Formula & Symmetry & Theory & Result \\
\hline
ordered MnAs$_{0.5}$P$_{0.5}$ & Pmmn & DFT (r2SCAN) & volume per atom 15.9 Å3/atom \\
BaS & P6$_3$/mmc & HSEsol & magnetic moment 0.00 Bohr magnetons per atom \\
cubic antiperovskite Mg$_3$PN & - & the Wannier-Mott model (on r2SCAN's masses and permittivity) & calculated E$_b$ of the optical-gap exciton 0.03 eV \\
Rb$_2$CuRhCl$_6$ & Fm$\bar{3}$m & r2SCAN+rVV10 & volumetric mass density 4.02 g cm⁻³; E$_{hull}$ (compound itself excluded from the hull) 4 meV per atom; atomisation energy per atom 3.39 eV/atom \\